Computed values

DFT-PBEsol run on AgCl, (001)-oriented film, thickness ≈ 8 Å, Na substituted for the outermost Ag finished: ionization potential (IP) = 4.62 eV
DFT-HSE06 run on Na3Ba3PBi2 (space group P-62m), (10-10) surface, 21.7 Å film finished: ionization potential (IP) = 3.12 eV
DFT (LDA) run on In2AlAs3(010) (space group #44), 12.6-Å-thick slab finished: ionization potential (IP) = 5.13 eV
DFT-r2SCAN run on TcP3(010) (space group #62), 4.6-Å-thick slab finished: ionization potential (IP) = 4.36 eV